Computed values

Formula, Space group, Case, Theory, Result
La4N2Se3, C2/c, "Ge on the N site, doped with 12.5% germanium", r2SCAN meta-GGA, lattice parameter a 13.41 Å; b 10.40 Å; length of lattice vector c 6.850 Å; avg. dopant–NN distance (4 neighbors) 2.830 Å; ΔV_atom/V_atom 3.689 %
Co7Pt6, R-3m, -, r2SCAN meta-GGA, lattice parameter a 4.754 Å; length of lattice vector c 26.03 Å; D_calc 15.48 g/cm3; average nearest-neighbor distance 2.498 Å; shortest interatomic distance d_min 2.366 Å
TiMoAl6, P4/mmm, "Hg substituting for Al (next to 8 Al and 4 Ti), 1 in 24", r2SCAN meta-GGA, lattice parameter a 3.810 Å; length of lattice vector c 8.459 Å; avg. dopant–NN distance (12 neighbors) 2.831 Å; ΔV_atom/V_atom 1.423 %
Fr2AgInCl6, Fm-3m, "Mg substituting for In, 1 in 4", r2SCAN meta-GGA, lattice parameter a 10.51 Å; avg. dopant–NN distance (6 neighbors) 2.579 Å; ΔV_atom/V_atom -1.838 %